* Ca3LaSi8 [P-4m2], neutral Ca vacancy (site 2 of 2), 24-atom cell, from the pure elements: PW91 (remark: doubtful: it includes the strain energy of another functional's geometry) ΔEf 3.00 eV
* GaAl5AsP5 [Pmm2, orthorhombic], neutral P_Al center (next to 4 P), 24-atom cell, from the pure elements: DFT-PBE (remark: doubtful) ΔEf 3.00 eV
* delta-MoN [P63mc, hexagonal], neutral v_N center (site 2 of 2), 32-atom cell, N-rich: PET-MAD-S 1.6 (machine-learned potential) ΔEf 2.22 eV
* ScRu [R-3m, rhombohedral], neutral Sc_Ru center, under +2% of biaxial strain in the (111) plane, 32-atom cell, Sc-rich: SevenNet-0 (machine-learned potential) ΔEf -0.28 eV
* HfZr2CN2 [P-3m1], neutral C vacancy, 24-atom cell, from the pure elements: rev-vdW-DF2 (remark: doubtful: it includes the strain energy of another functional's geometry) ΔEf 1.90 eV
* HfNbCrN3 [P3m1, trigonal], neutral v_Cr center, 24-atom cell, from the pure elements: DFT-PBE ΔEf -0.31 eV
* Ba2ScTaO6 [P4/mmm, tetragonal], neutral H_i center, 30-atom cell, from the pure elements: SevenNet-l3i5 (machine-learned potential) ΔEf 2.97 eV
* SnSi3O8 [Immm], neutral Si vacancy (site 1 of 2), 48-atom cell, from the pure elements: AM05 (remark: doubtful: it includes the strain energy of another functional's geometry) ΔEf 13.07 eV
* HfZrN2 [P-6m2, hexagonal], neutral v_N center, 36-atom cell, from the pure elements: DFT (LDA) (remark: doubtful: it includes the strain energy of another functional's geometry) ΔEf 4.60 eV
* Cs2SnBrI5 [I4mm], neutral I vacancy (site 2 of 2), 36-atom cell, from the pure elements: PET-OMat-S (machine-learned potential) ΔEf 0.46 eV
* tetragonal GeO2, neutral v_O center, 24-atom cell, O-rich: DFT-PBE ΔEf 4.29 eV
* Ge3Si11 [Cm, monoclinic], neutral v_Si center (site 9 of 11), 56-atom cell, Ge-rich: DFT-r2SCAN ΔEf 3.70 eV
* wurtzite MgTe [P63mc], neutral Li interstitial, 36-atom cell, Te-rich: PET-OMat-S (machine-learned potential) ΔEf -0.06 eV
* CdCl2 [R-3m], neutral Cd vacancy, 48-atom cell, Cd-rich: r2SCAN+D3(BJ) ΔEf 6.46 eV
* AuAg [R-3m, rhombohedral], neutral Au_Ag center, 32-atom cell, Au-rich: DFT (LDA) (remark: doubtful: it includes the strain energy of another functional's geometry) ΔEf 0.02 eV
* L1₁-ordered PtCu, neutral N_i center, 32-atom cell, Cu-rich: DFT-PBE ΔEf 3.05 eV
* AlGa3N2P2 [P3m1], neutral Al-on-Ga antisite (site 1 of 3), under +2.4% of biaxial strain in the (0001) plane, 32-atom cell, from the pure elements: DFT (LDA) (remark: doubtful: it includes the strain energy of another functional's geometry) ΔEf -1.22 eV
* GeBi4Te7 [P-3m1, trigonal], neutral v_Te center (site 2 of 4), 36-atom cell, from the pure elements: PET-OMat-S (machine-learned potential) (remark: doubtful: it includes the strain energy of another functional's geometry) ΔEf 1.77 eV
* 1T-NiTe2 [P-3m1], neutral Ni-on-Te antisite, 27-atom cell, Ni-rich: DFT-PBE ΔEf 1.18 eV
* Ni3Si [P4/mmm, tetragonal], neutral v_Si center, under +2% of biaxial strain in the (001) plane, 32-atom cell, Si-rich: DFT-PBEsol ΔEf 4.11 eV
* SnGe2Sb2Te6 [Cm, monoclinic], neutral v_Te center (site 6 of 6), 33-atom cell, from the pure elements: rVV10 ΔEf 1.95 eV
* InGa4AlN6 [Cm], neutral In-on-Ga antisite (site 4 of 4), 36-atom cell, from the pure elements: SevenNet-l3i5 (machine-learned potential) ΔEf 1.22 eV
* ZrSnTe [P4/nmm, tetragonal], neutral Te_Zr center, 24-atom cell, from the pure elements: revPBE (remark: doubtful: it includes the strain energy of another functional's geometry) ΔEf 4.46 eV
* YTiSi [P4/nmm, tetragonal], neutral H_i center, 24-atom cell, from the pure elements: MACE-MPA-0 (machine-learned potential) ΔEf -0.97 eV
* HfSi7C8 [Pm, monoclinic], neutral v_Si center (site 2 of 7), 32-atom cell, from the pure elements: rVV10 (remark: doubtful: it includes the strain energy of another functional's geometry) ΔEf 4.75 eV
* Ga4SbAs3 [P-43m, cubic], neutral As_Sb center, 32-atom cell, from the pure elements: DFT-r2SCAN (remark: doubtful: it includes the strain energy of another functional's geometry) ΔEf -0.43 eV
* ZnPb [Pm-3m, cubic], neutral v_Zn center, 32-atom cell, Pb-rich: MACE-MPA-0 (machine-learned potential) ΔEf 0.07 eV
* Ba2Ta2O7 [Imma, orthorhombic], neutral Cu_i center, 44-atom cell, from the pure elements: DFT-PBE ΔEf 3.52 eV
* Sr3AsBr3 [Pm-3m, cubic], neutral v_As center, 28-atom cell, from the pure elements: PET-OMat-S+D3(BJ) (machine-learned potential) ΔEf 4.13 eV
* Sc3In3AlN7 [Cm], neutral N vacancy (next to 2 Al, 3 In and 1 Sc), 28-atom cell, from the pure elements: SevenNet-0 (machine-learned potential) ΔEf 2.06 eV
* CuAlSSe [Cm, monoclinic], neutral S_Se center, under -2.25% of biaxial strain in the (11-20) plane (on the ordered crystal's own axes), 36-atom cell, from the pure elements: PET-MAD-S 1.6 (machine-learned potential) ΔEf -0.32 eV
* SrAu5 [P6/mmm, hexagonal], neutral v_Au center (6-fold site), 36-atom cell, Au-rich: PBE+D3(BJ) (remark: doubtful: it includes the strain energy of another functional's geometry) ΔEf 0.63 eV